Computed values

Task: estimate the an estimate of Ce³⁺'s light (r2SCAN+U ΔSCF and a learned potential's force constants, scaled to measurement) result for O$_9$Sc$_4$Sr$_3$ in R3, rhombohedral.
Answer: estimated Ce³⁺ 5d→4f emission energy 1.97 eV

Task: estimate the r2SCAN+rVV10 result for layered perovskite Sr2MoO4 in I4/mmm.
Answer: incompressibility 149 GPa